Simulation summary

According to DFT-r2SCAN, a Nb6Mg3O11(01-11) slab (P-3m1) (remark: may be polar) has a surface energy σ of 1.67 J m⁻².